| compound | space group | functional | enthalpy of formation [eV per atom] |
|---|---|---|---|
| RhPdZn2 | P4/mmm | r2SCAN | -0.56 |
| intermetallic Mo₃CrRh₁₁Pt | Amm2, no. 38 | PBEsol | -0.24 |